formula & system & theory & remark & result \\
\hline
the reaction TaH3(cyclo[CCHCHCHCH])(Cp)* → TaH3(Cp)* + cyclo[CCHCHCHCH]* on N-terminated ε-TaN(10-11) & - & r2SCAN+rVV10//rev-vdW-DF2 & the same calculation in rev-vdW-DF2 missed its lab check; an adsorbate's ring lies on the surface, and has nearly left its metal; the saddle has no imaginary mode on a rigid slab; the barrier may be too low, as DFT didn't follow the whole path & activation barrier from the adsorbed reactant 1.45 eV \\
elementary step Rh(CH3)(PF3)2* + * → Rh(PF3)2* + CH3* on Rh(100) & - & optB88-vdW//rev-vdW-DF2 & the same calculation in rev-vdW-DF2 missed its lab check; a bond is so stretched that an adsorbate may be little more than its pieces; the barrier may be far too high, as the path may not begin at the reactant's lowest pose & activation barrier from the adsorbed reactant 0.34 eV \\
adsorbed CoH(PF3)4 splitting into adsorbed CoH(PF3)3 and adsorbed PF3 on the Si-terminated (111) facet of CoSi2, precovered with 2.7 N(CH3)2 nm⁻² & cell cross-section 1.49 nm^2 & rev-vdW-DF2 & this method missed its lab check on clean surfaces' barriers & activation barrier from the adsorbed reactant 1.35 eV; energy of the transition state relative to the gas-phase reactant 0.54 eV; energy of the transition state less that on the clean surface, both relative to the gas -0.55 eV \\
Ti(C6H6)2(NH3)(ads) → Ti(C6H6)(NH3)(ads) + C6H6(ads) on mixed-terminated (N/Ti) TiN(100) & - & RPBE//rev-vdW-DF2 & the path may rise further; only an estimate, as no saddle converged & activation barrier from the adsorbed reactant 0.89 eV \\
reaction Al(Me-amd)Cl* → Al(Me-amd)* + Cl* on Al/Cu-terminated θ-CuAl2(101) & Me-amd: N,N'-dimethylacetamidinate & r2SCAN+rVV10//rev-vdW-DF2 & the same calculation in rev-vdW-DF2 missed its lab check & activation barrier from the adsorbed reactant 0.38 eV \\
N2H4* → NH2NH* + H* on Ir(111) precovered with 1.9 hfac nm⁻² & 1.61 nm² cell, hfac: hexafluoroacetylacetonate & r2SCAN+rVV10//rev-vdW-DF2 & the same calculation in rev-vdW-DF2 missed its lab check on clean surfaces' barriers; the barrier may be too high, as the path starts above the reactants' lowest state & activation barrier from the adsorbed reactant 1.35 eV; reverse activation barrier from the separately adsorbed products 1.17 eV \\
the reaction Al(N(CH3)2)3* → Al(N(CH3)2)2* + N(CH3)2* on Al/Ni-terminated NiAl(110) precovered with 4.3 N(CH3)2 per nm² & 1.64 nm² cell & optB88-vdW//rev-vdW-DF2 & the same calculation in rev-vdW-DF2 missed its lab check on clean surfaces' barriers; the barrier may be far too high, as the path may not begin at the reactant's lowest pose; the saddle has no imaginary mode on a rigid slab; the layer rearranges into a higher form than its reference, and a lower one may exist; the search may have missed a lower arrangement of the layer & activation barrier from the adsorbed reactant 2.38 eV; energy of the transition state relative to the gas-phase reactant 1.49 eV \\
reaction Co(acac)2* → Co(acac)* + acac* on Co/Si-terminated CoSi(100) precovered with 10.2 H per nm² & 1.56 nm² cell, acac: acetylacetonate & optB88-vdW//rev-vdW-DF2 & the same calculation in rev-vdW-DF2 missed its lab check on clean surfaces' barriers; DFT didn't follow the whole path & activation barrier from the adsorbed reactant 1.64 eV; energy of the transition state relative to the gas-phase reactant -0.12 eV \\